Computed values

At the PBEsol level, Sb substituting for Te in CoNiTe2 in P-3m1 (16.7% Sb) shows a near-Fermi-level density of states (DOS, window half-width ≈ 0.4 eV) of 0.797 states/eV per atom.

At the WC level, Ag_Pd in C15 SrPd2 (1 of 16 replaced) shows a near-Fermi-level density of states (DOS, window half-width ≈ 0.4 eV) of 0.431 states/eV per atom.

At the r2SCAN+rVV10 level, orthorhombic Sr-Pd-Pt compound SrPdPt in Imma shows a near-Fermi-level density of states (DOS, window half-width ≈ 0.4 eV) of 0.477 states/eV per atom.

At the PBEsol level, orthorhombic Na4Au2CSe in Amm2 (remark: doubtful) shows a near-Fermi-level density of states (DOS, window half-width ≈ 0.4 eV) of 0.065 states/eV per atom.

According to LDA, a freestanding sheet of MoReS4 (molybdenum rhenium sulfide) has a near-Fermi-level density of states (DOS, window half-width ≈ 0.4 eV) of 0.402 states/eV per atom.

At the PBE level, Al_Ga in cubic In3GaBr3 (indium gallium bromide) in Pm-3m (1 of 4 replaced) shows a near-Fermi-level density of states (DOS, window half-width ≈ 0.4 eV) of 0.310 states/eV per atom.

At the PBEsol level, O_N (site 3 of 3) in orthorhombic Ti4NbN5 (titanium niobium nitride) in Immm (20% O-doped) shows a near-Fermi-level density of states (DOS, window half-width ≈ 0.4 eV) of 0.501 states/eV per atom.

At the r2SCAN+SOC level, Be2Ta in Fd-3m shows a near-Fermi-level density of states (DOS, window half-width ≈ 0.4 eV) of 0.583 states/eV per atom.

According to r2SCAN, Mg_Bi in anti-Th3P4-type La4Bi3 (16.7% Mg-doped) has a near-Fermi-level density of states (DOS, window half-width ≈ 0.4 eV) of 1.003 states/eV per atom.

According to PBE, the (10-10) surface of WN in P63/mmc (7.3 Å film) has a near-Fermi-level density of states (DOS, window half-width ≈ 0.4 eV) of 0.436 states/eV per atom.

According to PBE, orthorhombic Hf4C2N in F222 has a near-Fermi-level density of states (DOS, window half-width ≈ 0.4 eV) of 0.396 states/eV per atom and an excess enthalpy over a mechanical mixture of I4/mmm Hf4N3 and I4/mmm Hf4C3 of -25.07 meV/atom.

At the PBE level, cubic Sc-Ta-Mo compound ScTaMo4 in F-43m shows a near-Fermi-level density of states (DOS, window half-width ≈ 0.4 eV) of 0.579 states/eV per atom.

At the PBE+D3 level, V_C^0 in trigonal Ge3C in P3m1 (supercell of 36 atoms) shows a near-Fermi-level density of states (DOS, window half-width ≈ 0.4 eV) of 0.208 states/eV per atom.

At the PBE level, C substituting for N in TiMoN2 in P-3m1 (1 in 18) shows a near-Fermi-level density of states (DOS, window half-width ≈ 0.4 eV) of 0.391 states/eV per atom.

At the LDA level, monoclinic Sn-Pb compound SnPb3 in Cm shows a near-Fermi-level density of states (DOS, window half-width ≈ 0.4 eV) of 0.176 states/eV per atom.

According to PBEsol, S substituting for Cl in a sheet of VOCl (25% S) has a near-Fermi-level density of states (DOS, window half-width ≈ 0.4 eV) of 0.666 states/eV per atom, a spin polarization ratio near the Fermi energy of 90.16 %, a cell spin magnetic moment of 7 Bohr magnetons and a largest atomic spin magnetic moment of 1.760 Bohr magnetons.

At the PBE level, P_Ru^0 in hexagonal ScRuP (scandium ruthenium phosphide) in P-62m (supercell of 27 atoms) shows a near-Fermi-level density of states (DOS, window half-width ≈ 0.4 eV) of 0.377 states/eV per atom.

According to optB88-vdW, monoclinic WTiMo2Te8 (tungsten titanium molybdenum telluride) in Cm has a near-Fermi-level density of states (DOS, window half-width ≈ 0.4 eV) of 0.398 states/eV per atom.

According to SCAN, Ga_Al (site 2 of 3) in D023 zirconium trialuminide in I4/mmm (8.33% Ga-doped) has a near-Fermi-level density of states (DOS, window half-width ≈ 0.4 eV) of 0.271 states/eV per atom.

At the LDA level, a neutral Ni vacancy in nickeline (NiAs) in P63/mmc (32-atom cell) shows a near-Fermi-level density of states (DOS, window half-width ≈ 0.4 eV) of 0.563 states/eV per atom.

According to PBE, Ga substituting for Al in TaOs2Al in Fm-3m (1 in 8) has a near-Fermi-level density of states (DOS, window half-width ≈ 0.4 eV) of 0.067 states/eV per atom.

According to PBE, a neutral Si vacancy in trigonal BaSi2 in P-3m1 (54-atom cell) has a near-Fermi-level density of states (DOS, window half-width ≈ 0.4 eV) of 0.365 states/eV per atom.

According to revTPSS, MgCu2-type BaPd2 has a near-Fermi-level density of states (DOS, window half-width ≈ 0.4 eV) of 0.303 states/eV per atom.

At the PBEsol level, monoclinic TaNb3PN3 in Pm shows a near-Fermi-level density of states (DOS, window half-width ≈ 0.4 eV) of 0.153 states/eV per atom and an excess enthalpy over a mechanical mixture of Pmm2 TaNb3N4 and Pmm2 TaNb3P4 of 214.7 meV/atom.

At the LDA level, trigonal VSi3C4 in P3m1 shows a near-Fermi-level density of states (DOS, window half-width ≈ 0.4 eV) of 0.280 states/eV per atom, a spin polarization ratio near the Fermi energy of 1.81 % and a largest atomic spin magnetic moment of 0.161 Bohr magnetons.

At the r2SCAN level, tetragonal Li2HfVO4 (lithium hafnium vanadium oxide) in P4/mmm shows a near-Fermi-level density of states (DOS, window half-width ≈ 0.4 eV) of 0.180 states/eV per atom, a spin polarization ratio near the Fermi energy of 52.77 % and a largest atomic spin magnetic moment of 2.179 Bohr magnetons.

At the r2SCAN level, a neutral W vacancy in TaWMo in I4mm (27-atom cell) shows a near-Fermi-level density of states (DOS, window half-width ≈ 0.4 eV) of 0.551 states/eV per atom.

At the PBE level, Mg substituting for Li (next to 8 Li) in Li3Au in Fm-3m (1 in 24) shows a near-Fermi-level density of states (DOS, window half-width ≈ 0.4 eV) of 0.343 states/eV per atom.

At the PBEsol level, Ba_Sr in tetragonal Sr-Al compound SrAl4 in I4/mmm (1 of 5 replaced) shows a near-Fermi-level density of states (DOS, window half-width ≈ 0.4 eV) of 0.292 states/eV per atom.

At the r2SCAN level, Zr_Ti in monoclinic TiVSi4 (titanium vanadium silicide) in C2 (1 of 6 replaced) shows a near-Fermi-level density of states (DOS, window half-width ≈ 0.4 eV) of 0.434 states/eV per atom.

According to r2SCAN, B_C in rhombohedral Si3C in R3m (25% B-doped) (remark: doubtful) has a near-Fermi-level density of states (DOS, window half-width ≈ 0.4 eV) of 0.120 states/eV per atom.

At the BLYP level, monoclinic ordered Si2.5Ge0.5C2 in Cm shows a near-Fermi-level density of states (DOS, window half-width ≈ 0.4 eV) of 0.094 states/eV per atom.